Computed values

tetragonal RuNi8 [I4/mmm, no. 139] / PET-OMat-S (machine-learned potential) / bulk modulus B0: 196 GPa
LuIrAl [P-62m], (10-10) surface, 12.0 Å film / DFT-r2SCAN / surface energy per unit area: 1.75 J m⁻²
orthorhombic UWB4 [Cmmm, no. 65] / DFT-HSE06 (remark: doubtful) / magnetic moment: 0.28 μB per atom
monoclinic Cd2Zn4S5Se [Cm, no. 8], neutral native Se interstitial, 36 atoms per supercell / DFT-HSE06 / calculated widest DOS gap near the Fermi level EF: 1.752 eV / calculated ε(lowest unoccupied) − ε(highest occupied): 1.752 eV